Simulation summary

Task: estimate the HSE06 + Boltzmann transport with a constant mean free path result for tetragonal Ca7Ni4Sn13 intermetallic (P4/m) (cell and coordinates from the r²SCAN meta-GGA) (remark: the same calculation in r2SCAN missed its lab check; so anisotropic that a polycrystal's value can lie far from the mean).
Answer: ordinary weak-field Hall coefficient at 295 K (negative if electron-like) (field along a) 3.09 ×10⁻¹⁰ m³/C, ordinary weak-field Hall coefficient at 295 K (negative if electron-like) (field along c) 38.0 ×10⁻¹⁰ m³/C and ordinary weak-field Hall coefficient at 295 K (negative if electron-like) (averaged over directions) 14.7 ×10⁻¹⁰ m³/C

Task: estimate the LAK + Boltzmann transport with a constant mean free path result for tetragonal lanthanum vanadium nitride (La3V2N6) (I4/mmm) (cell and coordinates from the r²SCAN meta-GGA) (remark: the same calculation in r2SCAN missed its lab check; so anisotropic that a polycrystal's value can lie far from the mean).
Answer: ordinary weak-field Hall coefficient at 295 K (negative if electron-like) (field along a) -19.9 ×10⁻¹⁰ m³/C, ordinary weak-field Hall coefficient at 295 K (negative if electron-like) (field along c) -7.23 ×10⁻¹⁰ m³/C and ordinary weak-field Hall coefficient at 295 K (negative if electron-like) (averaged over directions) -15.7 ×10⁻¹⁰ m³/C

Task: estimate the r2SCAN + Boltzmann transport with a constant mean free path result for Cu2Sb (P4/nmm) (r2SCAN structure) (remark: this method missed its lab check).
Answer: ordinary weak-field Hall coefficient at 295 K (negative if electron-like) (field along a) 1.05 ×10⁻¹⁰ m³/C, ordinary weak-field Hall coefficient at 295 K (negative if electron-like) (field along c) 1.57 ×10⁻¹⁰ m³/C and ordinary weak-field Hall coefficient at 295 K (negative if electron-like) (averaged over directions) 1.22 ×10⁻¹⁰ m³/C

Q: What does LAK + Boltzmann transport with a constant mean free path give for TlCu6S4 (I4/mmm) (r2SCAN structure) (remark: the same calculation in r2SCAN missed its lab check; so anisotropic that a polycrystal's value can lie far from the mean)?
A: The ordinary weak-field Hall coefficient at 295 K (negative if electron-like) (field along a) is 7.21 ×10⁻¹⁰ m³/C, the ordinary weak-field Hall coefficient at 295 K (negative if electron-like) (field along c) is 9.91 ×10⁻¹⁰ m³/C and the ordinary weak-field Hall coefficient at 295 K (negative if electron-like) (averaged over directions) is 8.11 ×10⁻¹⁰ m³/C.